{"formula": "rhombohedral AuCuF6 (11-20) surface", "sg": "R-3", "case": "10.6 Å thick film", "xc": "PBEsol", "surface energy per unit area [J m⁻²]": 0.53}
{"formula": "orthorhombic Cu2GaNi3 (100) surface", "sg": "Cmmm", "case": "3.7 Å thick film", "xc": "PBEsol", "surface energy per unit area [J m⁻²]": 2.11}
{"formula": "rhombohedral AuCoSn6", "sg": "R-3", "xc": "optPBE-vdW", "remark": "doubtful: it includes the strain energy of another functional's geometry", "enthalpy of formation [eV atom⁻¹]": 0.03}
{"formula": "tetragonal HfMg2Sc3", "sg": "P4/mmm", "case": "neutral vacant magnesium site (Va_Mg), 24-atom supercell, referenced to the pure elements", "xc": "r2SCAN-L", "remark": "doubtful: it includes the strain energy of another functional's geometry", "energy of formation [eV]": 1.91}
{"formula": "cubic Rh3Ru", "sg": "Pm-3m", "xc": "vdW-DF-cx", "density of states within about 0.4 eV of the Fermi energy [states/eV per atom]": 1.260}
{"formula": "Zr2RuGa3", "sg": "P63/mmc", "case": "(10-10) surface, 9.0 Å film", "xc": "PET-OMat-S (machine-learned potential)", "surface energy per unit area [J m⁻²]": 1.36}
{"formula": "InGeTe3", "sg": "P21/m", "case": "(010) surface, 8.5 Å film", "xc": "HSE06", "E_vac − E_F [eV]": 5.32}
{"formula": "orthorhombic ordered Ga1.5Al0.5NP", "sg": "Amm2", "case": "substitutional germanium impurity at the gallium site (Ge_Ga) (site 1 of 2), 1 out of 18", "xc": "PET-OMAD-S (machine-learned potential)", "energy of substitution [eV]": 0.62}
{"formula": "trigonal CsF6FeGa", "sg": "P312", "case": "neutral oxygen interstitial defect (O_i), supercell of 27 atoms", "xc": "optPBE-vdW", "net spin magnetic moment per cell [μB]": 14, "largest single-site spin moment (m_max) [μB]": 3.955}
{"formula": "HfAgZn", "case": "(11-20) film, about 9 Å thick, with Au for the outermost Ag", "xc": "PBEsol", "density of states within about 0.2 eV of the Fermi energy [states/eV per atom]": 0.951}
{"formula": "tetragonal Co2Ge2Lu", "sg": "I4/mmm", "xc": "r2SCAN+rVV10", "enthalpy of formation [eV atom⁻¹]": -0.54}
{"formula": "hexagonal Au5Sc", "sg": "P-62m", "case": "substitutional copper impurity at the gold site (Cu_Au) (next to 10 Au and 2 Sc), 1 out of 30", "xc": "r2SCAN", "density of states within about 0.4 eV of the Fermi energy [states/eV per atom]": 0.483}
{"formula": "hexagonal Sc6Te2Zn (10-10) surface", "sg": "P-62m", "case": "6.7 Å thick film", "xc": "r2SCAN", "computed VBM–CBM gap [eV]": 0.00}
{"formula": "monoclinic P2W", "sg": "C2/m", "case": "substitutional silver impurity at the tungsten site (Ag_W), doped with 10% silver", "xc": "TM", "density of states within about 0.4 eV of the Fermi energy [states/eV per atom]": 0.371}
{"formula": "orthorhombic CsIO4 (001) surface", "sg": "Pnma", "case": "7.2 Å thick film", "xc": "PBEsol", "ionisation energy [eV]": 7.36}
{"formula": "hexagonal GaO3Sc", "sg": "P63/mmc", "case": "neutral interstitial oxygen (O_i), supercell of 30 atoms", "xc": "HSE06", "computed largest eigenvalue gap in the neighborhood of the Fermi level [eV]": 4.089, "computed energy of the lowest unoccupied state relative to the highest occupied state [eV]": 4.089}